DFT results

[DFT-PBEsol] NiB2 (P63/mmc, no. 194): D(E) averaged from about 0.2 eV below to about 0.2 eV above E_F = 0.430 states/eV per atom
[DFT-HSE06] Ba2Sc2P2C (I4/mmm), on the lattice of Ba2Sc2P2O: D(E) averaged from about 0.2 eV below to about 0.2 eV above E_F = 0.193 states/eV per atom
[DFT-PBEsol] Ti4NiPd (P4/mmm, no. 123): D(E) averaged from about 0.2 eV below to about 0.2 eV above E_F = 0.707 states/eV per atom, G_Hill = 63.77 GPa, aggregate Young's modulus Y (VRH) = 168.2 GPa, single-crystal elastic constant C11 = 243.5 GPa, single-crystal elastic constant C12 = 98.53 GPa, single-crystal elastic constant C13 = 132.4 GPa
[DFT-HSE06] Mg2Y3Sc (P4/mmm, no. 123), -1.5% uniaxial strain parallel to [100]: D(E) averaged from about 0.2 eV below to about 0.2 eV above E_F = 0.924 states/eV per atom
[DFT-r2SCAN] WAs2 (tungsten diarsenide) (C2/m, no. 12), (001) plane strained biaxially by +1%: D(E) averaged from about 0.2 eV below to about 0.2 eV above E_F = 0.392 states/eV per atom, strain energy per atom = 3.126 meV atom⁻¹, mean in-plane stress σ_∥ (positive = tensile) = 2.722 GPa
[HSEsol] W2Co3Cu (R-3m, no. 166), in the unit cell of Nb2Co3Cu (remark: doubtful: the cells may be in different spin or electronic states, so their differences needn't come from the stated change): D(E) averaged from about 0.2 eV below to about 0.2 eV above E_F = 0.387 states/eV per atom
[rMS-RPBEl] MoPd3 (P63/mmc, no. 194): D(E) averaged from about 0.2 eV below to about 0.2 eV above E_F = 0.823 states/eV per atom
[DFT-r2SCAN] TiTaCo2Si2 (Amm2, no. 38), (010) plane strained biaxially by -1.2%: D(E) averaged from about 0.2 eV below to about 0.2 eV above E_F = 0.661 states/eV per atom, strain energy per atom = 1.604 meV atom⁻¹, mean in-plane stress σ_∥ (positive = tensile) = -1.499 GPa